Simulation summary

At the HSE level, an O vacancy near the interface of orthorhombic Hf0.5Zr0.5O2(100) on amorphous SiO2 (0.3 Å into the orthorhombic Hf0.5Zr0.5O2 from interface 2, at a site bonded to 1 Hf + 1 Si + 1 Zr) (remark: one site in one model; the defect moves or rebonds away from this site; this method missed its lab check) shows a Fermi energy, from the orthorhombic Hf0.5Zr0.5O2 VBM, at which charge states +2 and 0 are equally stable of 3.84 eV, a transition level below conduction band of orthorhombic Hf0.5Zr0.5O2 (+2/0) of 1.73 eV, a thermodynamic transition level ε(+2/0) relative to the valence band maximum of amorphous SiO2 of 4.29 eV and an E_CBM(a-SiO2) − ε(+2/0) of 3.18 eV.